DFT results

bare GaAs(110), Cl atom (bonded to Ta; one of 5 alike) of intact adsorbed TaCl5, coverage 0.74 per nm²
functional: HSE06 ΔSCF on r2SCAN+rVV10 geometries
remark: its lab check passed, but had no case like this; less sure, as electrons probably drifted into a level that the hole pulls down
Cl 2p3/2 binding energy (referenced to the vacuum level of the adsorbate-free surface, calibrated to one measured line): 204.07 eV

p(2×2) asymmetric-dimer reconstruction of clean Si(100), Cl atom (in Cl3Mo; bonded to Mo) of reacted MoCl5 (split into Cl3Mo (on Si) and 2 × Cl (on Si)), coverage 0.85 per nm²
functional: r2SCAN ΔSCF on r2SCAN+rVV10 geometries
remark: its lab check passed, but had no case like this; other products may be lower
Cl 2p3/2 binding energy (referenced to the vacuum level of the adsorbate-free surface, calibrated to one measured line): 202.93 eV

Pt(111) (clean surface), Cl atom (bonded to Mo, and to Pt of the surface; Cl-Mo 2.73 Å, Cl-surface Pt 2.34 Å) of intact adsorbed MoO2Cl2, coverage 0.94 per nm²
functional: PBEsol ΔSCF on r2SCAN+rVV10 geometries
remark: its lab check passed, but had no case like this; partly dissociated, with a bond stretched by over 18%
Cl 2p3/2 binding energy (referenced to the Fermi level, calibrated to one measured line): 197.56 eV

α-quartz SiO2(10-10) carrying 7.6 nm⁻² of vicinal silanols, Cl atom (bonded to B; accepting an H bond from O; one of 3 alike) of intact adsorbed BCl3, coverage 0.76 per nm²
functional: PBEsol ΔSCF on r2SCAN+rVV10 geometries
remark: its lab check passed, but had no case like this
Cl 2p3/2 binding energy (referenced to the vacuum level of the adsorbate-free surface, calibrated to one measured line): 205.00 eV